Simulation summary

Formula & Method & Remark & Result \\
\hline
GaAs grown at 1000 °C and anion share 0.68 with Zn and S doping concentrations of 10^20.7 and 10^17.3 cm⁻³ & our DFT code (r²SCAN) & - & log₁₀ of the concentration of compensating charges in cm⁻³ 17.61; base-10 logarithm of the equilibrium solubility in cm⁻³ 20.82 \\
Li-doped CuGaSe2 (10^19 cm⁻³) grown at 700 °C with an anion share of 1 and a Cu share of 1 & HSE (33% exact exchange) defect energies with mass action & - & log₁₀ of the concentration of compensating charges in cm⁻³ 16.53; supersaturation of the dopant -0.466 eV \\
WSe2–WS2 alloy (20% WS2) doped with Nb to 10^20.7 cm⁻³ and grown at 1100 °C at anion share 0.65 & HSE06 defect energies with mass action & an upper limit & log₁₀ of the concentration of compensating charges in cm⁻³ 12 \\
(P, O)-codoped WS2 (10^19.3 and 10^16.6 cm⁻³, respectively) grown at 1100 °C with anion share 0.55 under a hydrogen partial pressure of 10^−4 bar and post-annealed at 600 °C & our DFT code (r²SCAN) & hydrogen from H2 or its compound with the anion, whichever gives it the lower chemical potential; an upper limit & log₁₀ of the concentration of compensating charges in cm⁻³ 12 \\
WSe2–WS2 alloy (10% WS2) doped with Ta to 10^20.7 cm⁻³ and grown at 1100 °C at anion share 0.8 & VASP (PBEsol) & an upper limit & log₁₀ of the concentration of compensating charges in cm⁻³ 12 \\
SnSe, doped with 10^17 cm⁻³ K, grown at 300 °C with anion share 1 & VASP (PBEsol with hybrid band edges) & an upper limit & log₁₀ of the concentration of compensating charges in cm⁻³ 12 \\
crystal of germanium grown at 800 °C with gallium impurities at a density of 10^20.12 cm⁻³ & HSE (25% exact exchange in Si, 33% in Ge) defect energies in mass action & an upper limit & log₁₀ of the concentration of compensating charges in cm⁻³ 12 \\
GaP–GaAs alloy (30% GaAs) doped with Be to 10^18.2 cm⁻³ and grown at 750 °C at anion share 0.4 & VASP (PBEsol) & an upper limit & log₁₀ of the concentration of compensating charges in cm⁻³ 12 \\
BAs grown in a hydrogen ambient (10^−3 bar, 775 °C, anion share 0.5) with Be at a doping level of 10^19.42 cm⁻³ and given a post-growth anneal at 575 °C & HSE (25% exact exchange, 33% in cubic BN) defect energies in mass action & an upper limit & log₁₀ of the concentration of compensating charges in cm⁻³ 12 \\
WS2, doped with 10^17 cm⁻³ Nb, grown at 900 °C with anion share 0.8 & our DFT code (r²SCAN) & an upper limit & log₁₀ of the concentration of compensating charges in cm⁻³ 12 \\
GeO2 grown in a hydrogen ambient (10^−1 bar, 950 °C, anion share 1) with Al at a doping level of 10^15.2 cm⁻³ and given a post-growth anneal at 750 °C & VASP (PBEsol) & hydrogen from H2 or its compound with the anion, whichever gives it the lower chemical potential; an upper limit & log₁₀ of the concentration of compensating charges in cm⁻³ 12 \\
Cu2O, doped with 10^17.5 cm⁻³ Mg, grown at 890 °C with anion share 1 & VASP (PBEsol with hybrid band edges) & - & log₁₀ of the concentration of compensating charges in cm⁻³ 19.3 \\
MoS2 containing 10^19 Nb atoms/cm³, grown at 900 °C and anion richness 0.1 (0 = anion-poor, 1 = anion-rich) & our DFT code (r²SCAN) & an upper limit & log₁₀ of the concentration of compensating charges in cm⁻³ 12 \\
GaP grown in a hydrogen ambient (10^−1 bar, 600 °C, anion share 0.57) with Be at a doping level of 10^15.3 cm⁻³ and given a post-growth anneal at 550 °C & HSE (33% exact exchange) defect energies in mass action & an upper limit & log₁₀ of the concentration of compensating charges in cm⁻³ 12 \\
AlSb, doped with 10^17.6 cm⁻³ Mg, grown at 540 °C with anion share 0.3 and 10^−1 bar of hydrogen, annealed at 450 °C & our DFT code (r²SCAN) & an upper limit & log₁₀ of the concentration of compensating charges in cm⁻³ 12 \\
CuGaO2, doped with 10^15 cm⁻³ Sr, grown at 900 °C with anion share 0.9 and copper share 1 & VASP (PBEsol with hybrid band edges) & - & log₁₀ of the concentration of compensating charges in cm⁻³ 19.39 \\